Calculated properties

r2SCAN+rVV10 run on polar Pca2₁ HfO2 containing Dy on 18.8% of cation sites together with compensating O-site vacancies on 4.69% of O sites, σ = 0, single SQS configuration, Hf26Dy6O61 (remark: the polar phase is strongly distorted) finished: average Born effective charge of Dy = 3.97 e, average Born effective charge of Hf = 5.13 e, average Born effective charge of O = -2.58 e